First-principles data

amorphous oxide with a metal composition of In:Ga:Zn = 10:1:1, In atom (bonded to 5 O; 3.70 Å from the defect) at an O vacancy holding one H (charge -1; as H on metal; the missing O was bonded to 4 In; nearest metals In at 2.0 Å, In at 2.0 Å, In at 2.5 Å, In at 2.5 Å and Zn at 3.4 Å)
functional: DFT (r2SCAN)
remark: not checked against measurements; a learned potential made the glass; it may ionize in a larger cell; metals trap two of the electrons, and in HSE06 such forms are almost never as stable as charge +1; without the cell's charged background, about 0.2 eV higher per unit of positive charge; with the core hole its sign may differ
initial-state In 1s binding-energy shift (relative to its element's mean in the defect-free film): 0.06 eV
initial-state In 1s binding-energy shift (relative to the same atom without the defect): 0.12 eV

indium gallium oxide (amorphous, 3 In per 1 Ga), In atom (bonded to 6 O; 3.71 Å from the defect) at an O vacancy (charge +2; the missing O was bonded to 3 In and 1 Ga; nearest metals In at 2.2 Å, Ga at 2.2 Å, In at 2.3 Å, In at 2.5 Å and In at 3.3 Å)
functional: DFT (r2SCAN)
remark: not checked against measurements; a learned potential made the glass; the structure isn't a minimum in HSE06; without the cell's charged background, about 0.2 eV higher per unit of positive charge; with the core hole its sign may differ
initial-state In 1s binding-energy shift (relative to its element's mean in the defect-free film): 0.37 eV
initial-state In 1s binding-energy shift (relative to the same atom without the defect): 0.34 eV